DFT results

Rh12IrPt3 in #123, 193Ir Mössbauer spectrum by r2SCAN => iridium quadrupole splitting Δ -0.30 mm/s, Vzz at the Ir nucleus -1.97 ×10²¹ V/m², Ir quadrupolar asymmetry parameter ηQ 0.00